Calculated properties

crystal & symmetry & case & functional & remark & result \\
\hline
otherwise uncovered (110) surface of InAs & - & reaction SiH3* → SiH2* + H* (decomposition of an adsorbed fragment; the group's H moves to a surface In atom that is two bonds from its site, and its Si atom bonds to a surface As atom that is bonded to its site) at two bonded surface atoms (In-SiH3 and As-H), 1.57 nm² cell & transition-state theory on ωB97M-V//r2SCAN+rVV10 & r2SCAN+rVV10 missed its lab check on barriers & base-10 logarithm of the barrier-crossing rate constant in s⁻¹ at 400 °C -1.5; base-10 logarithm of the barrier-crossing rate constant in s⁻¹ at 550 °C 0.9; base-10 logarithm of the barrier-crossing rate constant in s⁻¹ at 700 °C 2.6 \\
hafnium silicate (HfSiO4) & I4_1/amd & titanium–vacancy defect pair (Ti_Hf–Va_O), charge +1, spin 1/2, about Cs symmetry, nucleus: Si with 4 O at 1.62 to 1.63 Å, 3.46 Å from the atom with the most spin & HSE06 hybrid DFT & - & Voronoi spin population of the atom 0.002 electrons; s-projected spin magnetization within the atom's PAW sphere 0.001 electrons; local p-channel spin population (PAW-sphere projection) 0.001 electrons \\
breaking of the Zr-O bond by aqueous F⁻ in zirconium silicate modeled as the cluster ZrF3-OSi(OH)3 & - & 3 further explicit waters, etchant at 1 mol/L, a path on which the metal first binds the new group & ωB97M-V/SMD//B3LYP-D4 & this method missed its lab check; includes the metal's uptake of water; the metal may hold too few waters; forms with a further bridge, which can be much lower, were left out & electronic energy of the pre-reaction complex with respect to the separated reactants -169.5 kJ mol⁻¹; TS1 electronic energy relative to the free reactants (Zr-F bond forms) -142.5 kJ mol⁻¹; electronic energy of the 1st intermediate (target bond intact, non-water ligand added to the metal) minus the sum of the electronic energies of the isolated reactants -194.2 kJ mol⁻¹; Eel(TS2, 2 H transfers) − Eel(separated reactants) -140.4 kJ mol⁻¹; electronic energy ΔE of intermediate 2 measured from the isolated reactants, with the bond retained and a new non-aqua ligand on the metal -160.0 kJ mol⁻¹; ΔE_elec of the product complex vs. separated reactants -167.4 kJ mol⁻¹ \\
(100)-oriented TiO2/SnO2 superlattice in the rutile structure & - & 7 and 1 cation planes in turn, stress-free, space group P2/m, the ideal rutile cell's axes & PBEsol on r2SCAN+rVV10 geometries & not checked against measurements; the rutile cell can't hold a distortion that may lower it & average Born effective charge of Ti along the a axis 5.83 e; mean Born effective charge Z*bb of Ti 6.18 e; average dynamical effective charge of titanium in the c direction 7.67 e; average Born effective charge of Sn along the a axis 6.41 e; mean Born effective charge Z*bb of Sn 4.93 e; average dynamical effective charge of tin in the c direction 4.30 e \\
Ga dangling bond with three As back-bonds plus an added H atom near the interface between Al2O3 and In0.5Ga0.5As(110) & - & 1.1 Å into the In0.5Ga0.5As from interface 1, the upper (110) face of In0.5Ga0.5As against Al2O3 & HSE06 hybrid DFT & one site in one model; a lower structure may be missing; not checked against measurements & hydrogen binding energy (positive when bound, relative to the free atom) for a charge-conserving reaction at q = 0 2.92 eV; H binding energy Eb (free-atom reference, EF at the In0.5Ga0.5As VBM, positive = bound) 1.90 eV; H binding energy relative to the gas-phase atom (positive when bound, EF midway between the VBM and CBM of In0.5Ga0.5As) 2.16 eV; binding energy relative to an isolated H atom with the Fermi level at the conduction band minimum of In0.5Ga0.5As (positive = bound) 2.42 eV \\
MoO2I on Mo(111) & - & - & r2SCAN+rVV10//rev-vdW-DF2 & the same calculation in rev-vdW-DF2 missed its lab check on binding energies; a pose with a barely broken bond is lower; some starts fell apart, so it may be short-lived & harmonic Gibbs free energy of adsorption at 10 Pa and 200 °C -6.08 eV; harmonic Gibbs free energy of adsorption at 10 Pa and 300 °C -5.77 eV; harmonic Gibbs free energy of adsorption at 10 Pa and 400 °C -5.47 eV \\
H loss from SiHCl3* to give SiCl3* and H* on the Si-terminated (110) facet of Mo3Si already carrying 5.9 I adatoms per nm² & - & 1.35 nm² cell & RPBE//rev-vdW-DF2 & the barrier may be too high, as the path starts above the reactants' lowest state; the layer rearranges into a higher form than its reference, and a lower one may exist; the reactant is unbound in this method, so this means little & Ea from the adsorbed reactant 2.72 eV \\
amorphous Ga-Zn oxide (Ga:Zn = 1:1) & - & Ga atom (bonded to 5 O at 1.84 to 2.20 Å), defect-free, quenched sample 6 & HSE06 on r2SCAN geometries & such values missed their lab check; a learned potential made the glass & ⁷¹Ga quadrupolar coupling constant C_Q 23.2 MHz \\
iridium monosilicide (IrSi) & Pnma & substitutional osmium impurity at the iridium site, rich limits set by the pure elements or spontaneous vacancies, ignoring other compounds & RPBE on r2SCAN geometries & not checked against measurements & Os impurity formation energy in the Ir-rich limit, referenced to bulk Os 0.93 eV; Os impurity formation energy in the Si-rich limit, referenced to bulk Os -0.40 eV \\
vitreous ZnSnO3 & - & reaction Zn-O + NH3 → Zn-NH2 + H-O of one molecule with one Zn-O bond, at one 2.01 Å bond picked for a low transition state, with the attacked Zn bonded to 4 O, and the leaving O to 2 Sn and 1 Zn at angles of 98° and 132° to the bond, in the product & r2SCAN+rVV10 & a learned potential made the glass; other bonds change too & Zn–O distance (attacked atom to leaving atom) 3.64 Å; distance between the attacked Zn and the N of the molecule 1.98 Å; distance of the transferred hydrogen atom from the molecule's nitrogen atom 3.15 Å; internuclear distance r from the migrating H to the leaving-group O 0.98 Å \\
the transition state of the gas-phase abstraction Ni(tmeda)Cl2 + Cl → Ni(CH3N(CH3)CH2CHN(CH3)CH3)Cl2 + HCl & - & doublet path; tmeda: tetramethylethylenediamine & ωB97X-D3(BJ) & spin-contaminated & imaginary frequency magnitude 592 1/cm; total Hirshfeld charge of the reactant 1 fragment 0.23 e; sum of atomic spin populations over the first reactant 1.33 \\
TiO2 in the rutile structure with Ti partially replaced by Sb and Li (3 and 1, respectively, in 16 formula units) & - & lowest arrangement found, stress-free, space group C2, the ideal rutile cell's axes a ≤ b, single domain at 0 K and fixed strain & r2SCAN+rVV10 with PBEsol's Born charges and ε∞ & this method missed its lab check; the rutile cell can't hold a distortion that may lower it; functionals disagree over twofold along one direction; undoped rutile TiO2 comes out much too soft & lowest principal static k-value 61.8; middle eigenvalue of ε_static 88.0; maximum principal static relative permittivity 174 \\
β-Si3N4(0001) carrying 6.0 NH2 and 6.0 NH per nm² and 2.7 nm⁻² of added HCl & - & one impact of a neutral 25 eV Ar atom, incident along the normal, on a line that passes 1.67 Å from Cl 1.9 Å above the top and 1.51 Å from H 0.5 Å above the top, slab at 0 K, depths below the host's highest atom, negative above it & r2SCAN molecular dynamics & one trajectory, not a mean & instantaneous penetration depth of the projectile at 38.5 fs -1.40 Å; instantaneous penetration depth of the projectile at 45.2 fs -0.82 Å; instantaneous penetration depth of the projectile at 57.8 fs 0.14 Å; instantaneous penetration depth of the projectile at 60.4 fs 0.30 Å; instantaneous penetration depth of the projectile at 125.4 fs 0.72 Å; instantaneous penetration depth of the projectile at 165.8 fs -0.98 Å \\
bond scission in Si3H8* to give SiH3SiH2* and SiH3* on Si-terminated CoSi2(111) with a pre-existing Co adlayer of 5.4 atoms per nm² & - & 1.12 nm² cell & rev-vdW-DF2 & not checked against measurements; a pose with a barely broken bond is lower; an adsorbed state may be short-lived; it may split as it lands & reaction energy at infinite separation of the adsorbed species -2.48 eV \\
reaction Si2H6* → SiH3SiH2* + H* on Si-terminated PtSi(011) (axes b < a < c) precovered with 3.8 CH3 per nm² & - & 1.58 nm² cell & harmonic transition-state theory on optB88-vdW//rev-vdW-DF2 & the same calculation in rev-vdW-DF2 missed its lab check on clean surfaces' barriers; any barrier to entering the layer is left out & log10 of the reactive sticking probability at 300 °C, assuming no blocking by the layer -1.3 \\
an O vacancy with added SH near the interface of amorphous HfO2 on amorphous In2O3 & - & 0.6 Å into the amorphous In2O3 from interface 1 & HISS & one site in one model; the passivant doesn't stay bonded at the defect; includes a wider rearrangement of the stack; its depth differs with its charge; the same calculation in HSE06 missed its lab check & E(+6/+5) − EV, with EV of amorphous In2O3 1.62 eV; E(+5/+3) − EV, with EV of amorphous In2O3 1.85 eV \\
4H-SiC & P63mc & Ir on Si's site, 4H polytype, charge -2, spin 3/2, on the hexagonal site of Si, about C3v symmetry, nucleus: C with 3 Si at 1.82 to 1.83 Å and 1 Ir at 2.08 Å, 2.08 Å from the atom with the most spin & HSE06 hybrid DFT & - & smallest-magnitude principal component of the carbon-13 HFC tensor 1.00 MHz; ¹³C hyperfine tensor eigenvalue with the second-largest absolute value 1.00 MHz; ¹³C hyperfine principal value Azz (largest in magnitude) 8.81 MHz; core-polarization correction to the ¹³C Fermi-contact hyperfine coupling -3.19 MHz \\
HfO2 & - & recoiling Hf atom, monoclinic baddeleyite structure, axes a < b < c, β = 99°, bonded to 7 O, 192-atom cell at 0 K, kicked about 3° off [010], 38° from pointing at a bonded neighbour, on a line that passes 1.3 Å from the O atom 1.6 Å ahead, one trajectory after a recoil of 42.8 eV & r2SCAN molecular dynamics & - & displacement of the primary knock-on atom from its lattice site at 92.12 fs 3.62 Å; displacement of the primary knock-on atom from its lattice site at 137.05 fs 3.62 Å; displacement of the primary knock-on atom from its lattice site at 207.14 fs 3.23 Å; displacement of the primary knock-on atom from its lattice site at 311.03 fs 3.01 Å; displacement of the primary knock-on atom from its lattice site at 465.94 fs 2.76 Å \\
wurtzite GaN & P63mc & Cd on Ga's site next to Fe on Ga's site, charge -1, spin 5/2, about Cs symmetry, nucleus: Ga with 4 N at 1.94 to 1.95 Å, 3.19 Å from the atom with the most spin, mean of 2 alike & HSE06 hybrid DFT & - & CQ(⁶⁹Ga) -2.22 MHz; electric field gradient asymmetry parameter 0.64; Voronoi spin population of the atom 0.009 electrons; s-projected spin magnetization within the atom's PAW sphere 0.002 electrons; local p-channel spin population (PAW-sphere projection) 0.004 electrons; d-orbital spin population in the atom's PAW sphere 0.004 electrons \\
amorphous In-Ga-Zn oxide (In:Ga:Zn = 2:1:2) & - & O atom (bonded to 1 In, 1 Ga and 2 Zn; 2.58 Å from the defect) at an O vacancy holding one H (charge -1; as H on metal; the missing O was bonded to 1 In, 1 Ga and 1 Zn; nearest metals Ga at 1.8 Å, Zn at 1.9 Å, Zn at 2.5 Å, In at 2.7 Å and Ga at 3.6 Å) & LAK on r2SCAN geometries & such values missed their lab check; a learned potential made the glass; it may ionize in a larger cell; metals trap two of the electrons, and in HSE06 such forms are almost never as stable as charge +1 & ¹⁷O quadrupolar coupling constant C_Q -3.43 MHz \\
reaction ZrCpCl3* + H* → ZrCl3* + CpH* on Al-terminated D023-ZrAl3(110) & - & - & RPBE//rev-vdW-DF2 & only an estimate, as no saddle converged & activation barrier with respect to the separately adsorbed reactants 1.92 eV \\
Cu2Al3 & P-3m1 & free-standing 1 nm thick (0001) film, 10 atomic layers, both faces Al-terminated and cut 0.95 Å above the next Cu layer & r2SCAN meta-GGA & - & relaxed interlayer spacing d_1,2 (layers numbered from the top) 0.871 Å; relaxed interlayer spacing d_2,3 (layers numbered from the top) 0.735 Å; relaxed interlayer spacing d_3,4 (layers numbered from the top) 0.942 Å \\
Si at the Σ11 (332) symmetric tilt boundary about [1-10] in fcc Cu & - & substituting for Cu, 3.34 solute atoms per nm² & r2SCAN + Landauer transport & this method missed its lab check on pure metals' clean boundaries; may not be converged & additional specific resistance due to the solute 0.091 fΩ m²; area-specific resistance 0.273 fΩ m²; mean electron reflection probability 23.5 %; Landauer conductance divided by cross-sectional area 0.8588 ×10¹⁵ S/m² \\
amorphous oxide with a metal composition of In:Ga:Zn = 1:1:4 & - & O atom (of those within 4 Å) whose 1s level changes most at an O vacancy holding two H (charge 0) & r2SCAN ΔSCF & not checked against measurements; a learned potential made the glass; some sites include a lasting rearrangement of the glass & mean O 1s core-level binding-energy shift over 6 sites (relative to the O mean in the defect-free film) 0.08 eV; shift in O 1s core-electron binding energy (ΔCEBE) from the O average of the film without defects, minimum of 6 sites -0.41 eV; O 1s binding energy minus its mean over O atoms in the defect-free film, highest of 6 sites 0.60 eV; 1σ scatter in ΔEB(O 1s) over 6 sites 0.38 eV \\